{"compound": "surface reaction Al(CH3)(ads) + H(ads) → Al(ads) + CH4(ads) on Ru(10-11)", "method": "r²SCAN+rVV10//rev-vdW-DF2", "remark": "the same calculation in rev-vdW-DF2 missed its lab check; a lower path, on which other bonds change too, may exist", "activation barrier from the separately adsorbed reactants [eV]": 1.82}
{"compound": "the reaction cyclo[C(CHCH3)CHCH(O)CHCHCH]* + O* → cyclo[C(CHCH2)CHCH(O)CHCHCH]* + OH* on Mo(111)", "method": "rev-vdW-DF2", "remark": "this method missed its lab check", "activation barrier from the separately adsorbed reactants [eV]": 0.90}